DFT results

1. Sc<sub>2</sub>AlIn<sub>3</sub>Te<sub>8</sub> in C2/m: r2SCAN meta-GGA mean In–neighbor distance (4 nearest neighbors) 2.927 angstrom, mean Al–neighbor distance (4 nearest neighbors) 2.820 angstrom
2. Zr<sub>3</sub>Rh<sub>2</sub>PdAlIn<sub>2</sub> in Amm2: r2SCAN meta-GGA mean In–neighbor distance (4 nearest neighbors) 2.769 angstrom
3. In<sub>3</sub>Ga<sub>2</sub>ScN<sub>6</sub> in Pmm2: HSE06 hybrid DFT mean In–neighbor distance (4 nearest neighbors) 2.146 angstrom
4. AlIn<sub>5</sub>Ga<sub>2</sub>Te<sub>2</sub>Se<sub>6</sub> in Pm: rev-vdW-DF2 mean In–neighbor distance (4 nearest neighbors) 2.737 angstrom, mean Al–neighbor distance (4 nearest neighbors) 2.501 angstrom